DFT results

- tetragonal SrCuGe(110) [I4₁md], slab thickness = 7.6 Å: r²SCAN+D3(BJ) density of states within about 0.2 eV of the Fermi level 0.627 states/eV per atom
- FeRhPd [P4/nmm]: hybrid DFT (HSE06) density of states within about 0.2 eV of the Fermi level 0.468 states/eV per atom, spin polarisation near the Fermi level -44.42 %, largest spin moment on one atom 3.594 μB
- YbCuBi [P63mc], (10-10) surface, 15.9 Å film: hybrid DFT (HSE06) density of states within about 0.2 eV of the Fermi level 0.107 states/eV per atom
- Co₅NiGa₆, (010) slab, ~12 Å thick ({110} of the parent cubic lattice), outermost Co replaced by Fe: DFT (r2SCAN) density of states within about 0.2 eV of the Fermi level 0.437 states/eV per atom, spin polarisation near the Fermi level -9.35 %, largest spin moment on one atom 2.700 μB
- tetragonal LaRh₄Sn₆(001) [I-42m], slab thickness = 14.4 Å: mBEEF density of states within about 0.2 eV of the Fermi level 0.511 states/eV per atom
- tetragonal MgTi(101) [P4/nmm], slab thickness = 10.9 Å: SCAN+rVV10 density of states within about 0.2 eV of the Fermi level 0.711 states/eV per atom
- orthorhombic TiTa₂Mo(010) [Immm], slab thickness = 6.9 Å: LDA (VWN) density of states within about 0.2 eV of the Fermi level 1.323 states/eV per atom
- tetragonal PtAgCu₂ [I4/mmm]: HSE03 density of states within about 0.2 eV of the Fermi level 0.201 states/eV per atom, mean Fermi velocity 11.52 10⁵ m/s
- Zr4InGeN2 [P-6m2]: HISS density of states within about 0.2 eV of the Fermi level 0.324 states/eV per atom
- Y2SnC [R-3m], (11-20) surface, 5.4 Å film: SOGGA density of states within about 0.2 eV of the Fermi level 0.595 states/eV per atom
- Sc4SiPS2, (100) film, about 10 Å thick: WC (remark: doubtful) density of states within about 0.2 eV of the Fermi level 0.287 states/eV per atom
- cubic NiCuAl₂ [Fm-3m]: r²SCAN+rVV10 density of states within about 0.2 eV of the Fermi level 0.219 states/eV per atom, mean Fermi velocity 10.53 10⁵ m/s
- hexagonal NbS₂ (niobium disulfide) [P-6m2], isolated sheet, thickness of 3 layers: r²SCAN+rVV10 density of states within about 0.2 eV of the Fermi level 0.895 states/eV per atom
- rhombohedral Sc₄Rh₂AuCu(10-10) [R-3m], slab thickness = 6.6 Å: HISS density of states within about 0.2 eV of the Fermi level 0.512 states/eV per atom
- cubic MgScZnIn [F-43m]: r²SCAN+SOC density of states within about 0.2 eV of the Fermi level 0.342 states/eV per atom, mean Fermi velocity 5.622 10⁵ m/s
- TiMoC, (11-20) slab, thickness ≈ 8 Å, Hf substituted for the outermost Ti: DFT (r2SCAN) density of states within about 0.2 eV of the Fermi level 0.690 states/eV per atom
- tetragonal SrAg₂Bi₂(100) [P4/nmm], slab thickness = 9.5 Å: hybrid DFT (HSE06) density of states within about 0.2 eV of the Fermi level 0.339 states/eV per atom
- BaSrPt2Ga2 [P-3m1], (11-20) surface, 4.4 Å film: DFT (PBEsol) (remark: doubtful) density of states within about 0.2 eV of the Fermi level 0.346 states/eV per atom
- Cu8Ge [I4/mmm]: vdW-DF3-opt1 density of states within about 0.2 eV of the Fermi level 0.288 states/eV per atom
- PdNiAuIn2 [P3m1], (11-20) surface, 4.4 Å film: DFT (r2SCAN) density of states within about 0.2 eV of the Fermi level 0.477 states/eV per atom
- BaRhIn₂, (001) slab, thickness ≈ 8 Å: hybrid DFT (HSE06) density of states within about 0.2 eV of the Fermi level 0.370 states/eV per atom
- GdPt₂In, (10-10) slab, thickness ≈ 8 Å: DFT (r2SCAN) density of states within about 0.2 eV of the Fermi level 0.466 states/eV per atom, spin polarisation near the Fermi level 1.64 %, largest spin moment on one atom 6.882 μB
- monoclinic Ti₃VC₂N₂(010) [C2/m], slab thickness = 4.5 Å: DFT-LDA (remark: doubtful: the average over energy may be far from the value at the Fermi level itself, and can even change the other way) density of states within about 0.2 eV of the Fermi level 0.484 states/eV per atom
- tetragonal Fe₂ZnAl [I-4m2]: DFT-LDA density of states within about 0.2 eV of the Fermi level 0.807 states/eV per atom, mean Fermi velocity 3.144 10⁵ m/s, spin polarisation near the Fermi level -40.02 %, largest spin moment on one atom 2.081 μB
- monoclinic Si₅CGe₄(010) [Cm], slab thickness = 5.6 Å: DFT (r2SCAN) density of states within about 0.2 eV of the Fermi level 0.204 states/eV per atom
- trigonal MgAu₂AgAl₂ [P-3m1]: DFT (PBEsol) density of states within about 0.2 eV of the Fermi level 0.254 states/eV per atom
- Au3Sn2Sb, (110) film, about 13 Å thick (on the ordered crystal's own axes): HISS (remark: doubtful) density of states within about 0.2 eV of the Fermi level 0.354 states/eV per atom
- monoclinic NbTi₂Te₆ [C2/m], isolated sheet, 1 layer thick: r²SCAN+D3(BJ) density of states within about 0.2 eV of the Fermi level 0.560 states/eV per atom
- monoclinic CoCu₄Al₅(100) [C2/m], slab thickness = 15.0 Å: MS0 density of states within about 0.2 eV of the Fermi level 0.386 states/eV per atom
- FeCo2Ni [R3m], (11-20) surface, 6.2 Å film: hybrid DFT (HSE06) (remark: doubtful: the run may have ended in a false, metastable or unconverged electronic or spin state) density of states within about 0.2 eV of the Fermi level 0.184 states/eV per atom, spin polarisation near the Fermi level 25.37 %, largest spin moment on one atom 3.319 μB
- trigonal Hf₆In₂N(10-10) [P-3m1], slab thickness = 10.8 Å: r²SCAN+SOC density of states within about 0.2 eV of the Fermi level 0.969 states/eV per atom
- rhombohedral Zr₃TaTe₈ [R-3m], isolated sheet, 1 layer thick: HSE06+D3(BJ) (remark: doubtful) density of states within about 0.2 eV of the Fermi level 0.323 states/eV per atom